r²SCAN+rVV10 run on Cu2BaTe2 in Pnma, no. 62 finished: average on-site force constant of Ba = 63 N/m, average on-site force constant of Cu = 47 N/m, average on-site force constant of Te = 106 N/m
r²SCAN+rVV10 and r²SCAN run on ordered CdTe0.25Se0.75 in P-43m, no. 215 finished: Fröhlich coupling constant α for electrons = 0.336, polaron binding energy E_pol (electron) = 8.2 meV, polaron mass for electrons = 0.094 m0, hole–LO-phonon Fröhlich coupling αh = 0.892, hole polaron stabilization energy = 22 meV, m_pol (holes) = 0.88 m0
DFT-r2SCAN run on BaLiB3S6 in Cc, no. 9 finished: elastic stiffness C11 = 57.7 GPa, elastic stiffness C12 = 19.1 GPa, elastic stiffness C13 = 15.0 GPa, elastic stiffness C22 = 55.3 GPa, elastic stiffness C23 = 13.2 GPa, elastic stiffness C33 = 22.0 GPa
r²SCAN+rVV10 run on ZnRbCsBr4 in P21/m, no. 11 finished: Cs-projected ⟨ωph⟩ = 48 cm⁻¹, Rb-projected ⟨ωph⟩ = 68 cm⁻¹, Zn-projected ⟨ωph⟩ = 155 cm⁻¹, Br-projected ⟨ωph⟩ = 91 cm⁻¹